Calculated properties

- cubic cesium chloride CsCl in #216: PBEsol mean high-frequency relative permittivity 2.025; vs experiment: CsCl (Pm-3m): electronic permittivity = 2.62 (optical frequencies)
- tetragonal copper zinc aluminum selenide CuZn₂AlSe₄ in #121: LDA Debye temperature from elastic wave velocities 296.7 K